Relaxed structures from a DFT study of a Ge vacancy near the interface of SiO2 on Ge(001)

They can include metastable forms and reference structures, such as a clean host or a free molecule. Learned potentials proposed many of the starting structures, and made any amorphous part.

A periodic cell (Ge95H4O71Si30, charge -2), relaxed in HSE06:
200
Lattice="11.3532 0 0 0 11.3532 0 -0.0758 -0.4005 28.642" pbc="T T T"
O 11.313 5.715 0.391
O 5.628 11.222 0.39
Ge 9.824 10.117 0.667
Ge 6.924 6.871 0.805
Ge 10.26 4.391 0.905
Ge 6.674 1.123 1.071
Ge 1.981 1.849 1.114
Ge 3.627 3.694 1.065
Ge 4.499 10.053 1.075
Ge 1.123 6.797 1.168
Ge 8.412 5.473 2.176
Ge 11.162 8.585 2.183
Ge 0.04 2.749 2.317
Ge 5.643 8.336 2.334
Ge 8.428 11.286 2.292
Ge 5.44 2.735 2.388
Ge 2.84 11.302 2.39
Ge 2.693 5.471 2.453
Ge 9.796 7.031 3.603
Ge 9.879 1.344 3.684
Ge 7 4.125 3.683
Ge 4.173 6.949 3.737
Ge 7.08 9.784 3.739
Ge 1.315 9.854 3.673
Ge 4.199 1.283 3.908
Ge 1.301 4.124 3.909
Ge 8.434 2.732 5.119
Ge 5.61 5.547 5.147
Ge 11.191 5.628 5.14
Ge 2.729 8.412 5.106
Ge 11.28 11.264 5.128
Ge 8.455 8.369 5.16
Ge 5.648 11.186 5.203
Ge 2.755 2.708 5.276
Ge 1.307 1.291 6.62
Ge 7.049 1.301 6.579
Ge 4.199 4.152 6.621
Ge 9.8 4.183 6.567
Ge 1.32 6.997 6.553
Ge 7.009 6.975 6.572
Ge 4.151 9.802 6.574
Ge 9.873 9.817 6.552
Ge 2.764 -0.097 8.018
Ge 5.619 2.707 8.023
Ge 11.262 2.775 7.973
Ge 8.372 5.547 8.029
Ge 2.74 5.584 7.996
Ge 5.559 8.364 7.976
Ge 11.277 8.411 7.997
Ge 8.452 11.227 7.986
Ge 9.858 1.329 9.368
Ge 1.403 4.079 9.433
Ge 4.238 6.909 9.438
Ge 9.83 6.984 9.4
Ge 1.327 9.839 9.415
Ge 6.987 9.804 9.368
Ge 4.121 1.376 9.467
Ge 6.92 4.194 9.494
Ge 5.566 -0.12 10.793
Ge 11.294 -0.035 10.821
Ge 8.414 2.718 10.784
Ge 11.284 5.526 10.769
Ge 2.793 8.392 10.756
Ge 8.371 8.378 10.822
Ge 3.065 3.058 11.068
Ge 5.223 5.252 11.073
Ge 1.443 6.904 12.134
Ge 6.886 6.872 12.106
Ge 9.794 9.894 12.139
Ge 6.955 1.337 12.193
Ge 1.452 1.391 12.153
Ge 9.874 4.086 12.204
Ge 4.162 9.802 12.239
Ge 2.959 5.342 13.421
Ge 5.438 2.836 13.491
Ge 8.378 5.502 13.521
Ge 11.302 8.459 13.478
Ge 11.306 2.659 13.645
Ge 5.581 8.345 13.622
Ge 2.729 -0.122 13.651
Ge 8.36 -0.099 13.71
Ge 9.905 6.952 14.75
Ge 4.234 1.278 14.993
Ge 7.054 3.989 14.951
Ge 1.381 4.183 14.96
Ge 4.16 6.875 14.98
Ge 9.864 1.267 15.121
Ge 1.352 9.739 15.063
Ge 6.943 9.758 15.108
Ge 0.394 6.146 16.115
Ge 2.264 7.799 16.24
Ge 8.692 8.435 16.219
Ge 3.052 2.977 16.265
Ge 5.491 5.269 16.297
Ge 8.807 3.055 16.396
Ge 5.528 -0.122 16.526
Ge 11 10.875 16.476
H 9.883 4.133 16.565
O 9.878 9.569 16.833
O 4.204 4.191 16.869
O 6.648 0.941 17.4
O 10.927 6.039 17.718
O 8.262 7.592 17.71
H 2.584 8.065 17.715
O 2.446 2.333 17.824
O 6.393 5.689 17.79
O 4.596 10.455 17.861
O 8.391 2.703 18.101
O 5.73 8.131 18.128
O 11.276 -0.046 18.195
Si 6.926 7.072 18.421
Si 7.08 1.918 18.604
O 1.317 4.522 18.755
Si 5.175 9.402 18.939
O 5.914 2.951 19.003
Si 2.251 3.267 19.109
Si 0.185 5.596 19.131
O 8.953 10.532 19.369
Si 10.555 10.724 19.516
O 3.603 3.904 19.692
O 6.389 10.021 19.785
O 0.838 6.88 19.879
O 11.094 9.258 19.922
O 7.346 1.103 19.973
O 7.263 7.014 20.031
O 4.071 8.875 19.982
Si 5.113 3.712 20.147
O 10.434 4.921 20.091
Si 7.644 10.899 20.223
O 1.624 2.411 20.335
O 5.639 5.177 20.491
O 10.844 0.384 20.748
Si 0.528 8.181 20.78
Si 6.913 5.884 21.139
O 9.583 2.654 21.204
Si 9.618 4.266 21.306
O 8.12 4.829 21.274
O 1.887 8.87 21.33
Si 3.426 8.392 21.364
O 3.398 6.768 21.499
O 5.151 2.947 21.579
O 1.704 4.541 21.847
O 7.873 10.642 21.797
Si 10.457 1.461 21.872
Si 1.641 2.897 21.876
O 11.102 7.665 22.113
Si 2.697 5.679 22.479
O 0.386 2.163 22.557
O 6.52 6.398 22.638
O 4.211 9.075 22.606
O 2.904 2.416 22.744
O 10.338 4.619 22.72
Si 4.274 3.254 22.901
O 9.678 0.698 23.07
Si 8.2 0.071 23.166
O 3.896 4.815 23.152
O 7.185 1.302 23.408
O 1.799 6.558 23.499
O 4.875 0.138 23.575
Si 0.401 7.39 23.574
Si 4.375 9.999 23.922
O 8.355 5.367 24.133
Si 5.809 1.27 24.243
O 5.098 2.71 24.155
Si 9.936 5.148 24.185
Si 7.085 6.332 24.163
O 0.657 8.827 24.252
O 8.001 10.377 24.376
O 10.72 6.532 24.46
O 7.562 7.817 24.545
O 2.934 10.166 24.615
O 5.523 9.388 24.896
Si 7.123 9.249 25.128
Si 1.655 9.495 25.319
O 10.225 4.124 25.404
O 6.151 5.741 25.369
O 6.103 1.014 25.816
O 8.306 2.438 26.085
O 0.824 10.581 26.189
O 2.223 8.32 26.268
Si 9.209 3.689 26.594
H 9.657 7.94 26.655
O 7.524 9.296 26.698
Si 6.879 2.067 26.775
O 6.017 3.456 26.822
Si 6.544 4.993 26.778
O 8.172 4.918 26.913
Si 8.657 8.518 27.58
Si 0.802 10.863 27.794
O 9.947 3.26 27.949
Si 2.437 8.357 27.865
O 1.649 0.85 28.079
O 5.943 5.758 28.074
O 7.18 1.491 28.229
O 3.934 8.808 28.231
H 3.896 3.643 28.263
O 2.049 6.922 28.443
O 10.719 -0.342 28.506
O 8.034 7.409 28.547
O 1.451 9.517 28.47

A periodic cell (Ge95H4O71Si30, charge -3, net moment 1 μB), relaxed in HSE06:
200
Lattice="11.3532 0 0 0 11.3532 0 -0.0758 -0.4005 28.642" pbc="T T T"
O 11.316 5.714 0.388
O 5.628 11.223 0.391
Ge 9.82 10.114 0.68
Ge 6.928 6.869 0.801
Ge 10.262 4.391 0.908
Ge 6.674 1.123 1.076
Ge 1.982 1.847 1.119
Ge 3.627 3.692 1.071
Ge 4.502 10.054 1.084
Ge 1.122 6.795 1.175
Ge 8.412 5.472 2.178
Ge 11.163 8.584 2.194
Ge 0.042 2.749 2.322
Ge 5.649 8.335 2.337
Ge 8.429 11.289 2.302
Ge 5.441 2.735 2.396
Ge 2.841 11.303 2.397
Ge 2.695 5.471 2.458
Ge 9.796 7.027 3.613
Ge 9.884 1.346 3.694
Ge 7.003 4.124 3.692
Ge 4.177 6.947 3.742
Ge 7.083 9.782 3.748
Ge 1.317 9.854 3.683
Ge 4.202 1.281 3.918
Ge 1.305 4.122 3.917
Ge 8.44 2.732 5.129
Ge 11.195 5.627 5.149
Ge 2.733 8.411 5.113
Ge 11.285 11.266 5.14
Ge 5.611 5.545 5.156
Ge 8.457 8.365 5.171
Ge 5.652 11.183 5.214
Ge 2.761 2.709 5.286
Ge 1.315 1.296 6.634
Ge 7.054 1.3 6.589
Ge 4.204 4.15 6.637
Ge 9.806 4.183 6.58
Ge 1.324 6.998 6.563
Ge 7.008 6.971 6.585
Ge 4.153 9.799 6.585
Ge 9.877 9.816 6.562
Ge 2.774 -0.094 8.029
Ge 5.627 2.703 8.035
Ge 11.275 2.782 7.992
Ge 8.373 5.542 8.039
Ge 2.743 5.586 8.007
Ge 5.557 8.358 7.992
Ge 11.28 8.413 8.008
Ge 8.459 11.226 7.995
Ge 9.869 1.331 9.378
Ge 9.829 6.981 9.409
Ge 1.336 9.844 9.424
Ge 6.989 9.8 9.378
Ge 4.131 1.376 9.487
Ge 1.413 4.091 9.461
Ge 6.928 4.186 9.514
Ge 4.232 6.905 9.463
Ge 5.586 -0.118 10.8
Ge 11.305 -0.03 10.826
Ge 8.418 2.701 10.793
Ge 11.285 5.543 10.782
Ge 2.785 8.395 10.767
Ge 8.373 8.378 10.827
Ge 3.091 3.071 11.085
Ge 5.224 5.235 11.085
Ge 6.884 6.871 12.117
Ge 6.969 1.325 12.231
Ge 1.464 1.403 12.161
Ge 9.873 4.087 12.205
Ge 1.4 6.956 12.167
Ge 4.166 9.807 12.239
Ge 9.793 9.905 12.15
Ge 2.924 5.368 13.347
Ge 5.424 2.868 13.405
Ge 8.38 5.502 13.531
Ge 11.285 8.489 13.466
Ge 5.572 8.343 13.63
Ge 2.739 -0.114 13.657
Ge 8.368 -0.102 13.692
Ge 11.311 2.669 13.651
Ge 9.913 6.96 14.75
Ge 7.044 3.97 14.934
Ge 1.392 4.212 14.94
Ge 4.262 1.302 14.967
Ge 4.13 6.861 14.96
Ge 9.867 1.264 15.116
Ge 1.355 9.741 15.06
Ge 6.944 9.762 15.104
Ge 0.4 6.148 16.115
Ge 3.061 2.992 16.234
Ge 2.263 7.8 16.24
Ge 8.692 8.441 16.208
Ge 5.486 5.264 16.273
Ge 8.806 3.058 16.376
Ge 5.516 -0.118 16.509
Ge 11.005 10.875 16.461
H 9.898 4.118 16.562
O 9.88 9.573 16.834
O 4.202 4.196 16.884
O 6.645 0.927 17.408
O 10.92 6.058 17.725
O 8.256 7.608 17.71
H 2.556 8.097 17.717
O 2.435 2.347 17.797
O 6.388 5.694 17.774
O 4.589 10.461 17.86
O 8.399 2.694 18.09
O 5.72 8.132 18.132
O 11.275 -0.048 18.191
Si 6.92 7.075 18.406
Si 7.088 1.915 18.592
O 1.329 4.542 18.759
Si 5.168 9.408 18.932
O 5.926 2.953 18.998
Si 2.247 3.27 19.086
Si 0.185 5.606 19.126
O 8.946 10.523 19.365
Si 10.547 10.721 19.503
O 3.6 3.874 19.705
O 6.376 10.027 19.791
O 0.837 6.882 19.892
O 11.087 9.26 19.931
O 7.353 1.107 19.971
O 7.256 7.013 20.023
O 4.065 8.882 19.985
Si 5.119 3.705 20.139
O 10.439 4.923 20.091
Si 7.638 10.9 20.215
O 1.6 2.415 20.308
O 5.632 5.175 20.49
O 10.829 0.382 20.741
Si 0.523 8.184 20.784
Si 6.909 5.885 21.128
O 9.578 2.658 21.2
Si 9.617 4.269 21.299
O 8.118 4.834 21.272
O 1.883 8.87 21.342
Si 3.422 8.39 21.361
O 3.395 6.766 21.494
O 5.172 2.944 21.576
Si 1.635 2.893 21.849
O 1.696 4.537 21.84
O 7.869 10.645 21.792
Si 10.452 1.462 21.861
O 11.096 7.668 22.12
O 0.387 2.159 22.543
Si 2.692 5.672 22.467
O 6.52 6.4 22.632
O 4.209 9.063 22.61
O 2.905 2.407 22.705
O 10.336 4.618 22.717
Si 4.272 3.245 22.882
O 9.673 0.705 23.066
O 3.89 4.806 23.14
Si 8.196 0.075 23.158
O 7.179 1.303 23.406
O 1.797 6.55 23.494
O 4.875 0.128 23.571
Si 0.401 7.385 23.574
Si 4.376 9.99 23.922
O 5.079 2.699 24.149
O 8.354 5.366 24.129
Si 5.802 1.266 24.239
Si 9.934 5.144 24.182
Si 7.085 6.333 24.156
O 0.662 8.818 24.258
O 8 10.379 24.368
O 10.722 6.525 24.462
O 7.566 7.816 24.542
O 2.938 10.16 24.619
O 5.527 9.383 24.895
Si 7.128 9.249 25.125
Si 1.658 9.488 25.324
O 10.222 4.116 25.398
O 6.151 5.743 25.363
O 6.098 1.012 25.812
O 8.306 2.431 26.084
O 0.827 10.577 26.19
O 2.228 8.314 26.274
Si 9.208 3.683 26.593
H 9.67 7.965 26.656
O 7.53 9.303 26.693
Si 6.876 2.065 26.772
O 6.016 3.455 26.807
Si 6.543 4.992 26.773
O 8.171 4.912 26.903
Si 8.661 8.524 27.583
Si 0.8 10.859 27.796
O 9.949 3.261 27.947
Si 2.439 8.355 27.872
O 1.647 0.846 28.08
O 5.942 5.75 28.07
O 7.172 1.492 28.227
O 3.934 8.81 28.235
H 3.895 3.638 28.267
O 2.051 6.919 28.447
O 10.713 -0.35 28.498
O 8.032 7.388 28.512
O 1.45 9.513 28.471

A periodic cell (Ge95H4O71Si30, charge -4), relaxed in HSE06:
200
Lattice="11.3532 0 0 0 11.3532 0 -0.0758 -0.4005 28.642" pbc="T T T"
O 11.327 5.709 0.386
O 5.637 11.219 0.394
Ge 9.822 10.107 0.691
Ge 6.937 6.866 0.8
Ge 10.27 4.388 0.911
Ge 6.679 1.122 1.085
Ge 1.989 1.843 1.122
Ge 3.637 3.686 1.074
Ge 4.511 10.051 1.093
Ge 1.129 6.789 1.182
Ge 8.419 5.469 2.182
Ge 11.17 8.579 2.204
Ge 0.052 2.745 2.326
Ge 5.661 8.331 2.341
Ge 8.437 11.289 2.311
Ge 5.449 2.732 2.406
Ge 2.848 11.301 2.405
Ge 2.707 5.465 2.461
Ge 9.803 7.021 3.623
Ge 9.897 1.344 3.702
Ge 7.016 4.119 3.703
Ge 4.189 6.941 3.747
Ge 1.327 9.851 3.694
Ge 7.092 9.777 3.756
Ge 4.212 1.276 3.929
Ge 1.319 4.118 3.923
Ge 8.457 2.728 5.141
Ge 2.745 8.404 5.119
Ge 5.62 5.537 5.166
Ge 11.209 5.621 5.157
Ge 8.463 8.359 5.183
Ge 5.662 11.175 5.225
Ge 11.297 11.266 5.154
Ge 2.772 2.706 5.297
Ge 7.064 1.298 6.596
Ge 9.826 4.18 6.593
Ge 1.333 6.996 6.574
Ge 7.012 6.963 6.599
Ge 4.161 9.789 6.596
Ge 9.886 9.813 6.572
Ge 1.329 1.296 6.653
Ge 4.216 4.144 6.655
Ge 2.792 -0.098 8.041
Ge 11.302 2.792 8.018
Ge 8.386 5.533 8.046
Ge 2.749 5.584 8.02
Ge 5.556 8.344 8.011
Ge 11.288 8.411 8.02
Ge 8.469 11.223 8.003
Ge 5.639 2.691 8.05
Ge 9.888 1.329 9.383
Ge 9.837 6.973 9.419
Ge 1.35 9.841 9.435
Ge 6.999 9.789 9.383
Ge 4.133 1.375 9.51
Ge 1.439 4.104 9.506
Ge 6.945 4.18 9.523
Ge 4.226 6.894 9.494
Ge 5.598 -0.126 10.796
Ge 11.322 -0.021 10.83
Ge 8.429 2.688 10.795
Ge 11.299 5.566 10.806
Ge 2.766 8.381 10.792
Ge 8.378 8.375 10.831
Ge 3.151 3.112 11.136
Ge 5.231 5.205 11.098
Ge 6.878 6.87 12.128
Ge 6.975 1.316 12.241
Ge 1.479 1.426 12.167
Ge 9.877 4.09 12.204
Ge 1.367 6.99 12.241
Ge 4.167 9.807 12.236
Ge 9.783 9.929 12.154
Ge 2.922 5.336 13.236
Ge 5.422 2.871 13.336
Ge 8.384 5.506 13.534
Ge 11.253 8.528 13.457
Ge 5.549 8.332 13.64
Ge 2.74 -0.11 13.657
Ge 8.36 -0.096 13.676
Ge -0.034 2.685 13.662
Ge 9.915 6.972 14.753
Ge 4.267 1.323 14.946
Ge 7.02 3.971 14.91
Ge 1.401 4.262 14.914
Ge 4.071 6.835 14.926
Ge 9.86 1.27 15.105
Ge 1.345 9.749 15.057
Ge 6.934 9.763 15.092
Ge 0.4 6.156 16.12
Ge 3.053 3.015 16.206
Ge 5.462 5.271 16.248
Ge 2.252 7.808 16.241
Ge 8.683 8.451 16.201
Ge 8.789 3.067 16.35
Ge 10.998 10.885 16.448
Ge 5.505 -0.111 16.49
H 9.878 4.13 16.538
O 9.868 9.588 16.835
O 4.206 4.188 16.9
O 6.65 0.909 17.407
O 10.908 6.079 17.738
O 8.237 7.636 17.715
H 2.518 8.14 17.717
O 2.419 2.358 17.773
O 6.382 5.702 17.752
O 4.583 10.473 17.858
O 8.393 2.703 18.075
O 5.693 8.13 18.144
O 11.26 -0.038 18.19
Si 6.905 7.079 18.393
Si 7.092 1.91 18.576
O 1.341 4.565 18.76
Si 5.153 9.418 18.927
O 5.923 2.938 18.994
Si 2.237 3.271 19.065
Si 0.184 5.613 19.123
O 8.94 10.499 19.376
Si 10.54 10.718 19.493
O 3.591 3.838 19.725
O 6.363 10.03 19.795
O 0.835 6.878 19.914
O 11.098 9.264 19.927
O 7.366 1.107 19.96
O 7.242 7.009 20.015
O 4.049 8.904 19.99
Si 5.118 3.689 20.131
O 10.445 4.915 20.091
Si 7.63 10.898 20.209
O 1.562 2.421 20.282
O 5.624 5.164 20.48
O 10.816 0.373 20.742
Si 0.518 8.187 20.79
Si 6.9 5.879 21.114
O 9.569 2.655 21.2
Si 9.613 4.267 21.29
O 8.115 4.834 21.265
Si 3.418 8.39 21.36
O 1.877 8.865 21.364
O 3.395 6.764 21.487
O 5.191 2.941 21.579
Si 1.623 2.891 21.822
O 1.685 4.535 21.832
O 7.853 10.651 21.793
Si 10.444 1.459 21.855
O 11.081 7.68 22.126
O 0.383 2.155 22.533
Si 2.686 5.668 22.452
O 6.512 6.39 22.624
O 4.21 9.05 22.616
O 2.903 2.398 22.662
O 10.33 4.615 22.711
Si 4.266 3.237 22.865
O 9.664 0.71 23.066
O 3.879 4.796 23.127
Si 8.186 0.081 23.155
O 7.17 1.311 23.41
O 1.791 6.546 23.481
O 4.875 0.119 23.57
Si 0.397 7.383 23.572
Si 4.376 9.981 23.923
O 5.05 2.688 24.146
O 8.352 5.368 24.125
Si 7.082 6.333 24.146
Si 5.792 1.265 24.239
Si 9.931 5.139 24.176
O 0.662 8.809 24.267
O 7.992 10.385 24.366
O 10.722 6.518 24.461
O 7.563 7.819 24.524
O 2.938 10.154 24.619
O 5.526 9.379 24.901
Si 7.129 9.248 25.122
Si 1.661 9.481 25.329
O 10.218 4.107 25.39
O 6.151 5.748 25.358
O 6.091 1.012 25.811
O 8.306 2.424 26.085
O 0.832 10.572 26.191
O 2.236 8.31 26.278
Si 9.209 3.677 26.591
H 9.685 7.979 26.653
O 7.538 9.297 26.687
Si 6.873 2.064 26.772
O 6.016 3.456 26.792
Si 6.544 4.993 26.768
O 8.171 4.907 26.893
Si 8.669 8.523 27.584
Si 0.801 10.853 27.799
O 9.954 3.262 27.942
Si 2.446 8.351 27.878
O 1.647 0.84 28.08
O 5.945 5.747 28.066
O 7.163 1.496 28.228
O 3.94 8.811 28.238
H 3.907 3.625 28.269
O 10.71 -0.361 28.489
O 2.057 6.916 28.45
O 8.038 7.369 28.486
O 1.452 9.508 28.471

A periodic cell (Ge95H4O71Si30, charge +1, net moment 1 μB), relaxed in HSE06:
200
Lattice="11.3532 0 0 0 11.3532 0 -0.0758 -0.4005 28.642" pbc="T T T"
O 8.115 7.891 0.012
O 11.315 5.742 0.406
O 5.635 11.241 0.4
Ge 9.836 10.146 0.633
Ge 6.918 6.883 0.809
Ge 10.264 4.409 0.887
Ge 6.686 1.143 1.056
Ge 1.995 1.873 1.105
Ge 3.637 3.728 1.077
Ge 4.502 10.067 1.055
Ge 1.128 6.824 1.166
Ge 8.419 5.487 2.166
Ge 11.165 8.613 2.167
Ge 0.044 2.768 2.302
Ge 5.635 8.351 2.328
Ge 8.435 11.3 2.277
Ge 5.452 2.749 2.386
Ge 2.849 11.318 2.377
Ge 2.687 5.502 2.466
Ge 9.804 7.05 3.584
Ge 9.883 1.362 3.671
Ge 7.016 4.14 3.677
Ge 4.169 6.988 3.744
Ge 7.082 9.8 3.72
Ge 1.32 9.875 3.661
Ge 4.208 1.294 3.894
Ge 1.299 4.137 3.902
Ge 11.287 -0.068 5.113
Ge 8.447 2.751 5.119
Ge 5.614 5.567 5.122
Ge 11.197 5.653 5.125
Ge 8.463 8.388 5.136
Ge 2.731 8.457 5.122
Ge 5.659 11.206 5.191
Ge 2.762 2.721 5.253
Ge 1.324 7.018 6.543
Ge 7.01 6.991 6.539
Ge 9.88 9.834 6.527
Ge 1.324 1.313 6.607
Ge 7.054 1.315 6.571
Ge 4.205 4.169 6.586
Ge 9.824 4.205 6.566
Ge 4.156 9.863 6.598
Ge 5.582 8.39 7.947
Ge 5.615 2.738 7.997
Ge 11.285 2.776 7.969
Ge 2.753 5.587 7.965
Ge 8.389 5.595 8
Ge 11.285 8.438 7.975
Ge 8.464 11.239 7.961
Ge 2.755 -0.03 8.067
Ge 9.88 1.33 9.345
Ge 6.99 9.823 9.339
Ge 1.368 4.173 9.429
Ge 6.985 4.154 9.441
Ge 4.182 6.973 9.388
Ge 9.834 7.017 9.374
Ge 1.341 9.845 9.414
Ge 4.176 1.455 9.532
Ge 5.561 -0.15 10.784
Ge 11.289 -0.043 10.795
Ge 8.472 2.719 10.764
Ge 11.243 5.577 10.771
Ge 2.769 8.399 10.775
Ge 8.407 8.434 10.784
Ge 5.509 5.524 10.886
Ge 2.815 2.982 11.11
Ge 7.072 1.225 12.101
Ge 1.379 6.942 12.138
Ge 9.9 4.075 12.2
Ge 7.002 6.972 12.187
Ge 4.172 9.782 12.234
Ge 9.821 9.894 12.159
Ge 1.366 1.321 12.272
Ge 2.843 5.204 13.229
Ge 8.432 5.488 13.519
Ge 11.297 8.467 13.51
Ge 5.573 8.342 13.641
Ge 2.738 -0.185 13.664
Ge 5.821 2.437 13.746
Ge 11.243 2.632 13.706
Ge 8.368 -0.145 13.766
Ge 4.146 6.732 14.812
Ge 9.916 6.941 14.771
Ge 1.366 4.136 14.949
Ge 7.134 4.027 15.003
Ge 4.184 1.205 15.055
Ge 1.373 9.702 15.105
Ge 9.855 1.215 15.186
Ge 6.945 9.715 15.158
Ge 0.397 6.107 16.114
Ge 2.305 7.694 16.156
Ge 3.031 2.965 16.287
Ge 5.476 5.25 16.277
Ge 8.708 8.397 16.26
Ge 8.851 3.02 16.473
Ge 11.032 10.838 16.529
Ge 5.557 -0.152 16.581
H 9.908 4.117 16.619
O 4.217 4.152 16.829
O 9.922 9.515 16.828
O 6.652 0.984 17.366
H 2.787 7.908 17.592
O 6.374 5.69 17.74
O 10.927 6.013 17.691
O 8.266 7.549 17.723
O 2.424 2.317 17.82
O 4.605 10.455 17.885
O 8.373 2.708 18.142
O 5.732 8.131 18.086
O 11.297 -0.05 18.213
Si 6.907 7.059 18.425
Si 7.048 1.92 18.633
O 1.262 4.473 18.734
O 5.883 2.953 18.995
Si 5.188 9.377 18.957
Si 2.233 3.255 19.124
Si 0.165 5.579 19.135
O 8.964 10.573 19.352
Si 10.564 10.726 19.548
O 3.59 3.944 19.612
O 0.825 6.877 19.84
O 6.429 9.979 19.763
O 11.079 9.246 19.911
O 7.292 1.078 19.976
O 7.236 6.998 20.021
O 4.086 8.84 19.979
Si 5.074 3.721 20.142
O 10.394 4.925 20.074
Si 7.654 10.885 20.235
O 1.669 2.391 20.362
O 5.62 5.179 20.472
O 10.863 0.39 20.761
Si 0.528 8.171 20.768
Si 6.891 5.87 21.144
O 9.575 2.646 21.195
Si 9.597 4.259 21.306
O 8.094 4.811 21.261
O 1.888 8.872 21.29
Si 3.422 8.388 21.373
O 3.389 6.768 21.51
O 5.075 2.946 21.559
O 1.714 4.54 21.835
O 7.892 10.629 21.799
Si 10.454 1.466 21.887
Si 1.645 2.897 21.907
O 11.11 7.655 22.098
Si 2.691 5.681 22.497
O 0.374 2.182 22.565
O 6.5 6.39 22.634
O 4.2 9.094 22.6
O 10.325 4.627 22.708
O 2.884 2.424 22.809
Si 4.259 3.261 22.924
O 9.682 0.692 23.076
Si 8.207 0.061 23.177
O 3.892 4.824 23.17
O 7.187 1.288 23.403
O 1.783 6.556 23.509
O 4.867 0.149 23.585
Si 0.389 7.396 23.573
Si 4.368 10.008 23.926
O 5.131 2.727 24.146
O 8.336 5.351 24.127
Si 5.815 1.274 24.244
Si 9.922 5.157 24.175
Si 7.074 6.326 24.159
O 0.646 8.835 24.247
O 10.69 6.55 24.448
O 8.004 10.368 24.385
O 7.557 7.809 24.533
O 2.929 10.167 24.622
O 5.519 9.388 24.892
Si 7.116 9.238 25.119
Si 1.643 9.501 25.314
O 10.226 4.145 25.402
O 6.142 5.745 25.373
O 6.107 1.028 25.821
O 8.303 2.465 26.086
O 0.82 10.589 26.198
O 2.2 8.324 26.274
Si 9.208 3.714 26.586
H 9.635 7.868 26.68
O 7.514 9.268 26.697
Si 6.88 2.086 26.772
Si 6.544 5.007 26.778
O 6.016 3.472 26.852
O 8.173 4.943 26.928
Si 8.649 8.506 27.575
Si 0.82 10.882 27.794
O 9.95 3.28 27.946
Si 2.441 8.375 27.86
O 1.675 0.868 28.082
O 5.952 5.792 28.075
O 7.197 1.509 28.232
O 3.943 8.828 28.218
H 3.929 3.706 28.292
O 10.752 -0.301 28.541
O 2.077 6.942 28.469
O 1.465 9.537 28.486
